{"formula": "lacunar spinel Mo4GaS8", "sg": "#216", "case": "W incorporated on the Mo sublattice (W_Mo), 25% W doping", "xc": "HLE17", "near-Fermi-level density of states (DOS, window half-width ≈ 0.4 eV) [states/eV per atom]": 0.408, "spin polarization P close to the Fermi level [%]": -32.92, "total spin moment per cell [Bohr magnetons]": 0.998, "maximum local spin moment [Bohr magnetons]": 0.275}
{"formula": "VFeCoGa", "sg": "F-43m", "case": "Ge substituting for Ga, 12.5% Ge", "xc": "r2SCAN meta-GGA", "remark": "doubtful", "near-Fermi-level density of states (DOS, window half-width ≈ 0.4 eV) [states/eV per atom]": 0.560, "spin polarization P close to the Fermi level [%]": 2.78, "total spin moment per cell [Bohr magnetons]": 8.667, "maximum local spin moment [Bohr magnetons]": 1.545}
{"formula": "LaYSbTe", "sg": "#160", "xc": "HISS", "near-Fermi-level density of states (DOS, window half-width ≈ 0.4 eV) [states/eV per atom]": 0.357}
{"formula": "NbMo5", "sg": "#12", "case": "W incorporated on the Nb sublattice (W_Nb), on 1 of 6 sublattice sites", "xc": "WC", "near-Fermi-level density of states (DOS, window half-width ≈ 0.4 eV) [states/eV per atom]": 0.584}